DFT results

With HISS, we obtain for a near-interface V_Ga for SiO2 on polar-face Al0.25Ga0.75N (5.8 Å into the Al0.25Ga0.75N from interface 1, the metal face, (0001), of Al0.25Ga0.75N against SiO2, at a site bonded to 4 N) (remark: one site in one model; the defect moves or rebonds away from this site; includes a wider rearrangement of the stack; not converged with the cell's size; an unsure charge correction; the same calculation in HSE06 missed its lab check) an Et − Ev (+4/+3), Al0.25Ga0.75N of 0.76 eV and an Et − Ev (+3/0), Al0.25Ga0.75N of 1.21 eV.

With TASK, we obtain for a near-interface N vacancy complexed with 2 F atoms at Al2O3/Al0.25Ga0.75N(0001) (1.5 Å into the Al0.25Ga0.75N from interface 1, the Ga face, (0001), of Al0.25Ga0.75N against Al2O3) (remark: one site in one model; one charge is only metastable; includes a wider rearrangement of the stack; the defect moves or rebonds away from this site; the same calculation in HSE06 missed its lab check) an Et − Ev (+2/+1), Al0.25Ga0.75N of -0.64 eV.

With HSE06, we obtain for an N dangling bond (backed by two Si and one Al) with Se in place of the N near the interface of Si3N4 on the polar faces of Al0.25Ga0.75N (1.1 Å into the amorphous Si3N4 from interface 1, the metal face, (0001), of Al0.25Ga0.75N against Si3N4) (remark: one site in one model; a metastable level; the glass itself may hold the carrier; the carrier is trapped on other atoms nearby; this method missed its lab check) an Et − Ev (+1/0), Al0.25Ga0.75N of 0.96 eV.

With HSE06, we obtain for an Al vacancy in the interfacial region of pseudomorphic Al0.25Ga0.75N on GaN(0001) (6.1 Å into the Al0.25Ga0.75N from interface 2, the N face, (000-1), of GaN against Al0.25Ga0.75N, at a site bonded to 4 N) (remark: one site in one model; this method missed its lab check) an Et − Ev (-1/-2), Al0.25Ga0.75N of 2.01 eV, a thermodynamic transition level (-1/-2), energy below the conduction band edge of Al0.25Ga0.75N of 1.70 eV, an Et − Ev (-2/-3), GaN of 2.05 eV, a thermodynamic transition level (-2/-3), energy below the conduction band edge of GaN of 1.16 eV, an Et − Ev (-2/-3), Al0.25Ga0.75N of 2.32 eV and a thermodynamic transition level (-2/-3), energy below the conduction band edge of Al0.25Ga0.75N of 1.39 eV.